Computed values

crystal; case; theory; remark; result
amorphous SiO2 with 4.1 OH per nm²; "bis(cyclopentadienyl)dimethylhafnium adsorbed on a full inhibitor layer of (dimethylamino)trimethylsilane (bound by SiMe3(NMe2) + H* → SiC3H9* + C2H7N; 2.8 per nm²), less one molecule per cell,, 1.45 nm² cell"; transition-state theory on optB88-vdW//r2SCAN+rVV10; "not checked against measurements; one patch of a glass that a learned potential made; the slab has a lower form; with estimated vibrations"; "Arrhenius activation energy of molecular desorption (250 °C) 0.92 eV; log10 of the rate constant of molecular desorption in s⁻¹ (150 °C) 6.8; log10 of the rate constant of molecular desorption in s⁻¹ (250 °C) 8.9; log10 of the rate constant of molecular desorption in s⁻¹ (350 °C) 10.3"
bare Ru(10-10); HfCl4 adsorbed, 0.92 nm² cell; transition-state theory on r2SCAN+rVV10; r2SCAN+rVV10's magnetism here may be an artefact; "Arrhenius activation energy of molecular desorption (250 °C) 4.24 eV; log10 of the prefactor of molecular desorption in s⁻¹ (250 °C) 17.6; log10 of the rate constant of molecular desorption in s⁻¹ (150 °C) -33.0; log10 of the rate constant of molecular desorption in s⁻¹ (250 °C) -23.3; log10 of the rate constant of molecular desorption in s⁻¹ (350 °C) -16.8; log10 of the rate constant of molecular desorption in s⁻¹ (450 °C) -12.1"
a-Si₃N₄ with an areal density of 4.3 per nm² for NH₂ and 4.3 per nm² for NH; "RuO4 adsorbed on a full inhibitor layer of octylphosphonic acid (bound by OctPO3H2 + NH2* → PC8H18O3* + NH3; 4.3 per nm²), lateral cell area: 1.16 nm²"; transition-state theory on HSE06-D3(BJ)//r2SCAN+rVV10; "not checked against measurements; one patch of a glass that a learned potential made; the slab has a lower form; with estimated vibrations"; "Arrhenius activation energy of molecular desorption (250 °C) 0.28 eV; log10 of the rate constant of molecular desorption in s⁻¹ (150 °C) 12.0; log10 of the rate constant of molecular desorption in s⁻¹ (250 °C) 12.7"
F-terminated amorphous HfO₂ (6.7 F nm⁻²); butanethiol adsorbed, lateral cell area: 1.19 nm²; transition-state theory on ωB97M-V//r2SCAN+rVV10; "not checked against measurements; includes a rearrangement of the surface; one patch of a glass that a learned potential made; the slab has a lower form"; "Arrhenius activation energy of molecular desorption (250 °C) 1.26 eV; log10 of the rate constant of molecular desorption in s⁻¹ (150 °C) 3.0; log10 of the rate constant of molecular desorption in s⁻¹ (250 °C) 5.9; log10 of the rate constant of molecular desorption in s⁻¹ (350 °C) 7.8; log10 of the rate constant of molecular desorption in s⁻¹ (450 °C) 9.2"